Simulation summary

r2SCAN + spin-orbit coupling run on Na₂HgF₄ in #141 finished: energy separation of the spin-split valence bands = 0.00 meV, valence-band spin-splitting constant = 0.00 eV Å, spin-orbit-induced spin splitting in the conduction band = 0.00 meV, conduction-band spin-splitting constant α = 0.00 eV Å
r2SCAN+U run on PbCd₂Ni₂O₆ in #12 finished: separation of the two highest valence bands in the VBM spin channel = 0.00 eV
r2SCAN+U run on CaMoO₃ in #15 finished: formation energy = -2.61 eV/atom; vs observed: CaMoO3 (Pnma): formation enthalpy -1238 kJ/mol, or -2.566 eV/atom
r2SCAN run on Mg₃Rh₂ZnIn₃ in #189 finished: volume per atom = 18.3 Å^3/atom
r2SCAN+rVV10 run on AuInSi₂Te₆ in #15 finished: formation energy = -0.10 eV/atom
r2SCAN run on ScZr₂Pt₉ in #123 finished: absorptive part of the interband relative permittivity at 3 eV = 32, absorptive part of the interband relative permittivity at 5 eV = 9.4
r2SCAN run on Y₄GaSb in #15 finished: m(Ga) = -0.05 Bohr magnetons, m(Sb) = -0.05 Bohr magnetons
r2SCAN run on Na4U3HfN8 in R-3m finished: N 2p orbital occupancy per atom = 3.9, barycentre of the filled part of the N 2p band referenced to the valence band edge Ev = -2.98 eV